Computed values

Mg4ZrN4 (No. 2) / r2SCAN, Reuss's bound at 300 K / r2SCAN Reuss-averaged bulk modulus at 300 K: 107.8 GPa
InC3Te (No. 174) / rev-vdW-DF2 / atomic volume: 20.4 Å³ per atom